{"compound": "bare In0.5Ga0.5As(110)", "system": "surface As atom (bonded to 2 Ga and In; 0.2 Å below the surface's top heavy atom; one of 3 alike)", "method": "PBEsol ΔSCF on r²SCAN+rVV10 geometries", "remark": "its lab check passed, but had no case like this; the alloy is an ordered stand-in; its calibration, in a metal, may not carry over", "As 3d5/2 binding energy (referenced to the vacuum level, calibrated to one measured line) [eV]": 45.40}
{"compound": "interstitial H in the near-interface region of a pseudomorphic Al0.25Ga0.75N/GaN(0001) heterostructure", "system": "in the GaN layer, 5.3 Å from its Ga-polar (0001) boundary with Al0.25Ga0.75N (interface 1), +1 state bonded to 1 N, -1 state to 3 Ga", "method": "hybrid DFT (HSE06)", "remark": "one site in one model", "net spin polarization N↑ − N↓ in charge state +1 [μ_B]": 0.00, "minimum bond length at the H atom (H–N bond), charge state +1 [Å]": 1.005, "q_IAO(H), charge state +1 [e]": 0.24}
{"compound": "O3(ads) on O-precovered Ir(111) with an O areal density of 5.8 × 10^14 cm⁻²", "system": "1.03 nm² surface supercell", "method": "rev-vdW-DF2", "remark": "an adsorbed state may be short-lived; it may split as it lands", "net Bader charge of the adsorbate [e]": -0.76, "work function change upon adsorption, ΔΦ [eV]": 0.32, "harmonic ν_max of the adsorbate [1/cm]": 743}
{"compound": "TiI4 adsorbed on OH-terminated amorphous SiO2 (4.1 OH nm⁻²)", "system": "intact molecule, surface coverage 0.69 nm^-2", "method": "RPBE-D3//r²SCAN+rVV10", "remark": "the same calculation in r2SCAN+rVV10 missed its lab check; one small patch, and a learned potential made the glass; the surface is metastable, as it has a lower form", "Ead (negative values indicate attraction to the surface) [eV]": -0.54}
{"compound": "beta-Ga2O3", "space_group": "C2/m", "system": "Mg on Ga's site next to interstitial H, charge 0, on the Ga site with 6 O at 1.94 to 2.07 Å, atom: O with 1 H at 0.98 Å, 2 Ga at 1.91 to 2.09 Å and 1 Mg at 2.19 Å, 1.0 Å from the defect", "method": "DFT (r2SCAN)", "ground-state Bader charge of O [e]": -1.34, "shift in the QTAIM atomic charge of O from its value in the defect-free crystal [e]": -0.04}
{"compound": "Cu", "space_group": "Fm-3m", "method": "DFT (r2SCAN)", "remark": "not checked against measurements", "SF,open/SF,total [%]": 100}
{"compound": "cubic Y2O3", "space_group": "Ia-3", "system": "point defect P_{O}, Δμi = 0 for all elements, relative to the elemental phases", "method": "r²SCAN with HSE06 band edges", "remark": "not checked against measurements", "defect formation energy E^f for a mid-gap Fermi level [eV]": 6.77, "most stable charge state with the Fermi level at midgap [e]": 1}
{"compound": "HfZrO4", "space_group": "Pc", "system": "nearest-neighbor N_{O}–Va_{O} pair, orthorhombic (polar), alternately stacked (001) planes of Hf and Zr, defect charge +3, first site: O–Hf 2.04–2.14 Å (×2) and O–Zr 2.17 Å (×1), second site: O–Zr 2.03–2.16 Å (×2) and O–Hf 2.13 Å (×1)", "method": "DFT (r2SCAN)", "Bader effective charge of an individual O atom at a distance of 3.1 Å from the defect center [e]": -1.35, "Bader effective charge of an individual O atom at a distance of 3.2 Å from the defect center [e]": -1.35, "mean Bader charge per atom for 2 O atoms lying 3.3 Å from the defect center [e]": -1.34, "Bader effective charge of an individual O atom at a distance of 3.6 Å from the defect center [e]": -1.33, "Bader effective charge of an individual Zr atom at a distance of 3.6 Å from the defect center [e]": 2.64, "Bader effective charge of an individual Zr atom at a distance of 3.8 Å from the defect center [e]": 2.64}
{"compound": "zinc-blende SiC", "system": "point defect Ag_{Si}, neutral defect with 3 unpaired electrons", "method": "DFT (PBEsol)", "remark": "from a small supercell, whose images affect the defect strongly", "diagonal element of the isotropic on-site force-constant matrix of Ag [eV/Å²]": 11.9}
{"compound": "gas-phase dissociation AlCl2(NEt2)⁻ → AlCl(NEt2) + Cl⁻", "method": "ωB97M-V//ωB97X-D3(BJ)", "remark": "not checked against measurements", "dissociation energy D_0 [eV]": 2.21}
{"compound": "amorphous indium-gallium oxide (3:1 In:Ga)", "system": "O atom (bonded to 4 In; to 3 In without the defect; 3.67 Å from the defect) at an O vacancy holding one H (charge -1; as H on metal; the missing O was bonded to 1 In and 2 Ga; nearest metals Ga at 1.8 Å, In at 2.0 Å, Ga at 2.7 Å, Ga at 3.0 Å and Ga at 3.5 Å)", "method": "DFT (r2SCAN)", "remark": "such values missed their lab check; a learned potential made the glass; it may ionize in a larger cell; metals trap two of the electrons, and in HSE06 such forms are almost never as stable as charge +1", "C_Q (e²qQ/h) of ¹⁷O [MHz]": -2.36, "quadrupolar asymmetry parameter ηQ": 0.89}
{"compound": "gas-phase reaction ScH3 → ScH2 + H", "method": "a collision-limit estimate on PBE0-D3(BJ)", "remark": "not checked against measurements", "log10 of the upper-bound first-order rate constant (s⁻¹) in the high-pressure limit at 200 °C": -14.4, "log10 of the upper-bound first-order rate constant (s⁻¹) in the high-pressure limit at 300 °C": -9.0, "log10 of the upper-bound first-order rate constant (s⁻¹) in the high-pressure limit at 400 °C": -5.3}
{"compound": "a-HfO2 on a-SiO2", "system": "O atom (bonded to 1 Si at 1.63 Å and 1 Ti at 1.78 Å with an angle of 170°; bonded to the added Ti; 0.6 Å into the amorphous SiO2 from the interface) at Ti on Hf's site (charge 0; 0.4 Å into the amorphous HfO2 from the interface) in a stack", "method": "PBEsol ΔSCF on HSE06 geometries", "remark": "atoms' shifts narrowly missed their lab check; one small model of the interface; includes this model's interface dipole", "EB − ⟨EB⟩ for O 1s (average taken inside the amorphous HfO2 without the defect) [eV]": 0.61, "initial-state contribution to the O 1s core-level shift relative to the mean line position inside defect-free amorphous HfO2 [eV]": 0.31, "final-state contribution to the O 1s core-level shift relative to the mean line inside defect-free amorphous HfO2 [eV]": 0.30}
{"compound": "Co", "space_group": "Fm-3m", "system": "free-standing (111) nanofilm (thickness 1 nm), 5 ML thick", "method": "r²SCAN on rescaled PBEsol geometries", "remark": "this method missed its lab check on elements' work functions", "work function [eV]": 5.08}
{"compound": "CH3C(CH2)CH2* → TMM* + H* on the Ru(0001) surface", "system": "tmm: trimethylenemethane", "method": "rev-vdW-DF2", "transition-state C–H bond length for the bond being broken [Å]": 1.43, "rigid-slab imaginary frequency at the first-order saddle point, given as a positive number [1/cm]": 812, "net Bader charge of the adsorbate at the transition state [e]": -0.33, "ZPE correction to the forward barrier [eV]": -0.06}
{"compound": "InGaZnO4", "space_group": "P2/m", "system": "nearest-neighbor Li_{Zn}–Li_{Zn} pair, cations ordered, energetically most favourable configuration at each charge", "method": "DFT (r2SCAN)", "remark": "the pair may not be bound; not checked against measurements", "relaxation volume in charge state -2 with the Fermi level at the valence band maximum [Å3]": -6.6, "ΔV_rel (q = -2, EF = EC) [Å3]": -12.9, "change in formation energy per unit tensile biaxial strain in the (001) plane for charge state -2 with the Fermi level at the valence band maximum [meV/%]": -100, "∂E_form/∂ε for [100] uniaxial loading with free lateral relaxation, tensile strain positive, charge -2, Fermi energy at the VBM [meV/%]": -20}